With r2SCAN, we obtain for a cubic Laves phase Cu₂Mg(110) slab a surface energy of 1.4 J/m2.
With r2SCAN, we obtain for an AgPdMg₂(001) slab in P4/mmm a surface energy of 1.0 J/m2.
Calculations on Ga₄Ba₃O₉ in R-3m with r2SCAN yield a volume of 13 Å³/atom.
With a hydrogen-like model (on r2SCAN+rVV10's band mass), we obtain for interstitial Zn in TiS2 in R-3m (remark: a hydrogen-like estimate) a defect's donor level, below the conduction-band bottom of 0.00 eV and a defect's deepest level, from the nearer band edge of 0.02 eV.
With r2SCAN, we obtain for Ti6ON5 in C2/m a density of 5.41 g/cm³, an energy above competing phases of 3 meV/atom, a cohesive energy of 6.66 eV/atom and a states at Fermi level of 0.49 per eV per atom.
With r2SCAN, we obtain for Ni₆Fe₅Ge in Immm a volume of 11 Å³/atom.
Calculations on AuNi₂Er₂ in Cmmm (spin-restricted) with r2SCAN yield an energy of formation of -0.6 eV/atom.
Calculations on a TlAu₂Pd₈(112) slab in C2/m with r2SCAN yield a surface energy of 1.3 J/m2.